DFT results

1. bare W(110) versus amorphous SiO2 with 4.1 OH per nm², initial uptake of trimethylaluminium after the inhibitor (dimethylamino)trimethylsilane (100 Pa; a layer with a one-molecule gap in each cell wherever it stays), precursor at 10 Pa: transition-state theory on rev-vdW-DF2//r²SCAN+rVV10 (no better than guessing on published processes) (remark: this method missed its lab check on sticking probabilities; first steps on ideal surfaces, not a film's selectivity; one patch of a glass that a learned potential made; the slab has a lower form; this approach missed its lab check on selectivity; uptake on SiO2 is rough; uptake on W(110) may be too high) log10 of the uptake rate ratio of W(110) to SiO2 at 150 °C 5.2, log10 of the uptake rate ratio of W(110) to SiO2 at 250 °C 5.4